{"formula": "Zr2Nb2SnGe", "sg": "Cmcm", "xc": "DFT-PBEsol", "calculated electronic band gap [eV]": 0.00}
{"formula": "TaAlAg4", "sg": "F-43m", "xc": "MACE-MPA-0 (machine-learned potential)", "wavenumber of the lowest-lying optical phonon at the Brillouin zone centre (negative if imaginary) [1/cm]": -72.02}
{"formula": "BaMn2BiAs", "sg": "I4mm", "xc": "DFT-PBEsol", "remark": "not the ground state", "elastic tensor component C13 [GPa]": 47.33, "elastic tensor component C33 [GPa]": 83.12, "elastic tensor component C44 [GPa]": 43.26, "maximum spin magnetic moment on a single atom [μB]": 2.238, "Hill-averaged Poisson ratio": 0.266, "longitudinal wave velocity of the polycrystalline aggregate [km s⁻¹]": 3.757}
{"formula": "Mo4Pt3Rh", "sg": "Cmm2", "xc": "DFT-HSE06", "N(E) within ~0.2 eV of EF [states/eV per atom]": 0.455}
{"formula": "Cd3ZnO4", "sg": "Pm", "case": "shear strain of +3.6% between the [001] and [010] directions", "xc": "DFT-r2SCAN", "wavenumber of the lowest-lying optical phonon at the Brillouin zone centre (negative if imaginary) [1/cm]": 46.87}
{"formula": "B2NP", "sg": "P3m1", "case": "P = 8 GPa", "xc": "PET-OMAD-S (machine-learned potential)", "cell volume per atom [A^3/atom]": 8.4}
{"formula": "La2AlSi2", "sg": "Immm", "xc": "HISS", "calculated electronic band gap [eV]": 0.00}
{"formula": "Ba2Cu2CoO2Se2", "sg": "I4/mmm", "xc": "DFT-HSE06", "total magnetic moment per atom [Bohr magnetons per atom]": 0.33}
{"formula": "Ag2Cd2I5Cl", "sg": "Cm", "xc": "DFT-PBEsol", "heat of formation [eV atom⁻¹]": -0.62}
{"formula": "Ti4PtS5Se5", "sg": "P3m1", "xc": "DFT-HSE06", "calculated electronic band gap [eV]": 0.00}
{"formula": "MgLaNS", "sg": "R3m", "xc": "MGGAC", "remark": "doubtful", "directionally averaged hole effective mass (harmonic mean) [m0]": 1.287}
{"formula": "Ca2Mg2Au4AlGa", "sg": "C222", "xc": "PET-OMat-S (machine-learned potential)", "GH [GPa]": 14.47, "aggregate Young's modulus Y (VRH) [GPa]": 40.33, "Γ-point frequency of the computational cell's topmost phonon branch [1/cm]": 297.1, "formation energy referenced to the I-4m2 phases of CaMgAu2Al and CaMgAu2Ga [meV atom⁻¹]": -0.117, "Hill-averaged Poisson ratio": 0.394, "longitudinal wave velocity of the polycrystalline aggregate [km s⁻¹]": 3.274}
{"formula": "K2Be2PAs", "sg": "P-6m2", "xc": "N12", "elastic tensor component C13 [GPa]": 7.54, "elastic tensor component C33 [GPa]": 72.68, "elastic tensor component C44 [GPa]": 20.85, "Hill-averaged Poisson ratio": 0.191, "longitudinal wave velocity of the polycrystalline aggregate [km s⁻¹]": 5.913, "vt (polycrystal) [km s⁻¹]": 3.653}
{"formula": "Cs2InGaSe4", "sg": "C2", "xc": "r²SCAN+D4", "cell volume per atom [A^3/atom]": 35.8}
{"formula": "LuVS4", "sg": "C2/c", "xc": "SevenNet-0 (machine-learned potential)", "cell volume per atom [A^3/atom]": 19.4}
{"formula": "Cd4Zn4S5Se3", "sg": "P3m1", "xc": "DFT-PBEsol", "elastic tensor component C13 [GPa]": 43.22, "elastic tensor component C33 [GPa]": 118.7, "elastic tensor component C44 [GPa]": 17.18, "Hill-averaged Poisson ratio": 0.347, "longitudinal wave velocity of the polycrystalline aggregate [km s⁻¹]": 4.273, "vt (polycrystal) [km s⁻¹]": 2.070}
{"formula": "Co4Al5Si3", "sg": "P-43m", "xc": "revTPSS", "N(E) within ~0.4 eV of EF [states/eV per atom]": 0.630}
{"formula": "PbSn", "sg": "Pmna", "xc": "vdW-DF-cx", "cell volume per atom [A^3/atom]": 38.2}
{"formula": "Ba2HFCl2", "sg": "P-4m2", "xc": "DFT-PBEsol", "CBM effective mass [m0]": 0.56}
{"formula": "Hf3TiSe5Te3", "sg": "P3m1", "case": "P = 2 GPa", "xc": "BEEF-vdW", "N(E) within ~0.4 eV of EF [states/eV per atom]": 0.316}
{"formula": "ZrRhCoAl", "sg": "F-43m", "xc": "DFT-PBEsol", "remark": "not the ground state; without LO-TO splitting", "ω_max(Γ) [1/cm]": 286}
{"formula": "Hf3Ti2In", "sg": "Cmmm", "case": "P = 1.5 GPa", "xc": "DFT-r2SCAN", "lattice parameter a [Å]": 4.328, "b lattice parameter [Å]": 13.25, "c [Å]": 4.204, "crystal density [g/cm3]": 10.28, "average nearest-neighbor distance [Å]": 2.979, "d_min(Ti–first shell) [Å]": 2.961}
{"formula": "Hf3Si2", "sg": "P4/mbm", "case": "+0.5% biaxial strain in the (001) plane", "xc": "DFT-r2SCAN", "perpendicular strain ε⊥ along the (001) normal [%]": -0.492}
{"formula": "Cu3In", "sg": "P63/mmc", "xc": "DFT-PBEsol", "room-temperature resistivity [μΩ·cm]": 5.3}